compound	space group	system	method	result
(010)-oriented Ca2Zn3In surface	Cm	9.1 Å thick layer	HSEsol	DOS near EF (about ±0.2 eV) 0.488 states/eV per atom
(110)-oriented ordered In0.5Ga0.5As0.5Sb0.5 surface	P4mm	10.8 Å thick layer	r²SCAN	DOS near EF (about ±0.2 eV) 0.236 states/eV per atom
(110)-oriented HfTiMoCo surface	F-43m	8.8 Å thick layer	GGA-PBEsol	DOS near EF (about ±0.2 eV) 1.188 states/eV per atom
(110)-oriented Hf2Pt3Pd surface	P4mm	7.2 Å thick layer	HSE	DOS near EF (about ±0.2 eV) 0.291 states/eV per atom
SrCaAuAl	Amm2	-	r²SCAN+SOC	DOS near EF (about ±0.2 eV) 0.766 states/eV per atom; average electron speed at the Fermi level 4.170 10⁵ m/s
(010)-oriented TaNi4Ga surface	C2/m	11.7 Å thick layer	GGA-PBEsol	DOS near EF (about ±0.2 eV) 0.693 states/eV per atom
(010)-oriented Pd6AgZn2 surface	Fmmm	10.9 Å thick layer	SOGGA	DOS near EF (about ±0.2 eV) 0.531 states/eV per atom
(100)-oriented AgZn4 surface	C2/m	11.8 Å thick layer	HSEsol	DOS near EF (about ±0.2 eV) 0.224 states/eV per atom